{"compound": "LiNdSe2", "space_group": "R-3m", "method": "r2SCAN+rVV10", "heat of formation [eV per atom]": -1.92}
{"compound": "Y8AgIn7O24", "space_group": "P-1", "method": "r2SCANh", "maximum atomic magnetic moment μ_max [μB]": 0.63, "J_s [T]": 0.00, "energetic preference for ferromagnetism over the lowest-lying alternative ordering [meV per magnetic atom]": -3}
{"compound": "TaNb3Ir5Ga", "space_group": "P2/m", "method": "DFT-LDA", "bulk modulus B_0 [GPa]": 288}
{"compound": "InW2N3", "space_group": "P-6m2", "method": "r2SCAN meta-GGA", "ρ [g/cm3]": 12.17, "E_compound − E_competing phases [meV atom⁻¹]": 18, "E_coh per atom [eV per atom]": 5.90, "total DOS at the Fermi energy [per eV per atom]": 0.23}
{"compound": "Be11PdSe12", "space_group": "P321", "system": "(01-11) facet", "method": "r2SCAN meta-GGA", "surface formation energy [J/m2]": 0.00}
{"compound": "Na5InO4", "space_group": "Pmmn", "method": "r2SCANh", "cell volume per atom [Å³ per atom]": 15.1}
{"compound": "LaYI4Br2", "space_group": "C2", "method": "HSE06 hybrid DFT", "theoretical band gap [eV]": 4.38}
{"compound": "LaDyO3", "space_group": "Pnma", "method": "DFT (PBEsol)", "ρ [g/cm3]": 7.75, "E_compound − E_competing phases [meV atom⁻¹]": 28}
{"compound": "RbAlTi2N4", "space_group": "R-3m", "method": "r2SCAN+rVV10", "ρ [g/cm3]": 4.91, "E_coh per atom [eV per atom]": 5.59}
{"compound": "CaSnO3", "space_group": "Pnma", "method": "HSE06 hybrid DFT", "heat of formation [eV per atom]": -2.30}
{"compound": "Lu6ThZr20C26", "space_group": "Fm-3m", "method": "r2SCAN meta-GGA", "bulk modulus B_0 [GPa]": 193}
{"compound": "Pd4B", "space_group": "Fdd2", "method": "r2SCAN meta-GGA", "net spin moment [μB/atom]": 0.00}
{"compound": "Mo2Re3O2N8H5", "space_group": "Cm", "system": "carriers: electrons", "method": "HSE06 with spin-orbit coupling where it matters, at 300 K", "HSE06 electron DOS mass [mₑ]": 1.92}
{"compound": "orthorhombic Ni4Nb2O9", "space_group": "Pbcn", "system": "neutral vacant Ni site, Ni-rich", "method": "r2SCAN+U", "formation energy E_f [eV]": 3.87}
{"compound": "AgVF6", "space_group": "P2_1/m", "system": "spin-unpolarized", "method": "r2SCAN meta-GGA", "theoretical direct gap E_g^dir [eV]": 1.10}
{"compound": "ScTaN", "space_group": "P4/nmm", "method": "r2SCAN meta-GGA", "bulk modulus B_0 [GPa]": 202}
{"compound": "La2ZnO4", "space_group": "I4/mmm", "method": "HSE06 hybrid DFT", "theoretical band gap [eV]": 1.94}
{"compound": "W2Fe7Ga3", "space_group": "Immm", "method": "r2SCAN meta-GGA", "ρ [g/cm3]": 10.55, "E_compound − E_competing phases [meV atom⁻¹]": 129, "E_coh per atom [eV per atom]": 4.73, "total DOS at the Fermi energy [per eV per atom]": 0.54}
{"compound": "Bi4Nb10TcTeO36", "space_group": "P-1", "method": "r2SCAN meta-GGA", "remark": "the magnetic order is undecided", "maximum atomic magnetic moment μ_max [μB]": 1.62, "J_s [T]": 0.05, "energetic preference for ferromagnetism over the lowest-lying alternative ordering [meV per magnetic atom]": 0.0}
{"compound": "Ag2SiS3", "space_group": "P2_1/c", "method": "HSE06 hybrid DFT", "heat of formation [eV per atom]": -0.48}
{"compound": "WTc3C2", "space_group": "P6_3/mmc", "method": "r2SCAN meta-GGA", "net spin moment [μB/atom]": 0.00}
{"compound": "lutetium aluminum garnet (Lu3Al5O12)", "method": "HSE06 hybrid DFT", "cell volume per atom [Å³ per atom]": 10.6}
{"compound": "In2Ge2O7", "space_group": "P2_1/c", "experiment": "In2Ge2O7 (C2/m): band gap = 4.43 eV", "method": "an optimally tuned hybrid with spin-orbit coupling", "theoretical band gap [eV]": 4.75}
{"compound": "In9Sn7OTe15", "space_group": "R3m", "system": "(10-11) facet", "method": "r2SCAN+rVV10", "surface formation energy [J/m2]": 0.37}
{"compound": "CuAs", "space_group": "P6_3/mmc", "system": "(10-10) facet", "method": "r2SCAN meta-GGA", "vacuum work function [eV]": 4.73}
{"compound": "LaGe3", "space_group": "R-3m", "method": "r2SCAN meta-GGA", "shear modulus G [GPa]": 34, "Young's modulus of elasticity [GPa]": 88}
{"compound": "ordered InSe0.5S0.5", "space_group": "R3m", "method": "r2SCAN+rVV10", "ρ [g/cm3]": 5.07, "E_compound − E_competing phases [meV atom⁻¹]": 13, "E_coh per atom [eV per atom]": 3.44}
{"compound": "HgZn2Ge3I12", "space_group": "Pm", "method": "r2SCAN meta-GGA", "net spin moment [μB/atom]": 0.00}
{"compound": "TlSr2Cl5", "space_group": "P2_1/c", "system": "neutral vacant Cl site, Cl-rich", "method": "r2SCAN+rVV10", "formation energy E_f [eV]": 4.39}
{"compound": "MgMn2O3", "space_group": "P-3m1", "method": "r2SCAN+U", "bulk modulus B_0 [GPa]": 162}
{"compound": "Al2Th4N3", "space_group": "P-3m1", "method": "DFT (PBEsol)", "bulk modulus B_0 [GPa]": 111}
{"compound": "Cs2Pb2O3", "space_group": "I41/a", "system": "(001) surface", "method": "r2SCAN meta-GGA", "VBM depth below vacuum (semi-local functional) [eV]": 3.43, "χ (semilocal DFT) [eV]": 0.55}